{"formula": "CuAl2", "sg": "I4/mcm", "case": "interstitial C, under 1 bar each of CH4 and H2, if no compound forms", "xc": "RPBE on rescaled r2SCAN geometries", "remark": "not checked against measurements", "log10 of the solubility in C atoms per host atom (100 °C)": -24.9, "log10 of the solubility in C atoms per host atom (400 °C)": -11.7, "log10 of the solubility in C atoms per host atom (800 °C)": -5.3}
{"formula": "Pd", "sg": "No. 225", "case": "C interstitial, under 1 bar each of CH4 and H2, if no compound forms", "xc": "r2SCAN", "remark": "this method missed its lab check on heats of solution; run without spin, though r2SCAN would give the crystal moments; beyond the dilute limit, so only a formal value", "log10 of the solubility in C atoms per host atom (800 °C)": -0.6}
{"formula": "Mo", "sg": "No. 229", "case": "one carbon atom captured by a single vacancy, vacancies in equilibrium, under 1 bar each of CH4 and H2, if no compound forms", "xc": "PBEsol on rescaled r2SCAN geometries", "remark": "not checked against measurements", "log10 of the solubility in C atoms per host atom (100 °C)": -42.1, "log10 of the solubility in C atoms per host atom (400 °C)": -20.7, "log10 of the solubility in C atoms per host atom (800 °C)": -10.5}
{"formula": "Ti", "sg": "No. 194", "case": "C interstitial, under 1 bar each of CH4 and H2, if no compound forms", "xc": "PBEsol on rescaled r2SCAN geometries", "remark": "the same calculation in r2SCAN missed its lab check on heats of solution; beyond the dilute limit, so only a formal value", "log10 of the solubility in C atoms per host atom (100 °C)": 15.1, "log10 of the solubility in C atoms per host atom (400 °C)": 10.7, "log10 of the solubility in C atoms per host atom (800 °C)": 8.9}
{"formula": "Ir", "sg": "No. 225", "case": "C interstitial, under 1 bar each of CH4 and H2, if no compound forms", "xc": "r2SCAN", "remark": "this method missed its lab check on heats of solution", "log10 of the solubility in C atoms per host atom (100 °C)": -44.9, "log10 of the solubility in C atoms per host atom (400 °C)": -22.6, "log10 of the solubility in C atoms per host atom (800 °C)": -12.0}
{"formula": "Ru", "sg": "P63/mmc", "case": "C trapped at a vacancy, vacancies in equilibrium, under 1 bar each of CH4 and H2, if no compound forms", "xc": "r2SCAN", "remark": "not checked against measurements", "log10 of the solubility in C atoms per host atom (100 °C)": -53.7, "log10 of the solubility in C atoms per host atom (400 °C)": -27.1, "log10 of the solubility in C atoms per host atom (800 °C)": -14.4}